reaction 1/2 [RhCl(PF3)2]2(g) → Rh(s) + 2 PF3(g) + Cl(g)
functional: optB88-vdW//rev-vdW-DF2
remark: this method missed its lab check, putting depositions too far uphill
ΔE_elec of reaction: 3.33 eV
ΔG at 200 °C with each gas at 1 bar: 1.44 eV
ΔG at 300 °C with each gas at 1 bar: 1.08 eV
ΔG at 400 °C with each gas at 1 bar: 0.73 eV

reaction RuH2(PF3)4(g) + O3(g) → Ru(s) + 4 PF3(g) + O2(g) + H2O(g)
functional: r2SCAN+rVV10//rev-vdW-DF2
remark: this method missed its lab check, putting depositions too far uphill
ΔE_elec of reaction: -1.10 eV
ΔG at 200 °C with each gas at 1 bar: -4.19 eV
ΔG at 300 °C with each gas at 1 bar: -4.81 eV
ΔG at 400 °C with each gas at 1 bar: -5.41 eV

reaction MoH2(EtCp)2(g) + 7 HCHO(g) → Mo(s) + 7 C2H2(g) + 7 CO(g) + 10 H2(g)
functional: optB88-vdW//rev-vdW-DF2
remark: this method missed its lab check, putting depositions too far uphill
ΔE_elec of reaction: 19.65 eV
ΔG at 200 °C with each gas at 1 bar: 6.39 eV
ΔG at 300 °C with each gas at 1 bar: 4.11 eV
ΔG at 400 °C with each gas at 1 bar: 1.81 eV

reaction Ir(CH2CHCH2)3(g) + 21/2 H2(g) → Ir(s) + 9 CH4(g)
functional: rev-vdW-DF2
remark: this method missed its lab check, putting depositions too far uphill
ΔE_elec of reaction: -10.76 eV
ΔG at 200 °C with each gas at 1 bar: -8.30 eV
ΔG at 300 °C with each gas at 1 bar: -8.10 eV
ΔG at 400 °C with each gas at 1 bar: -7.87 eV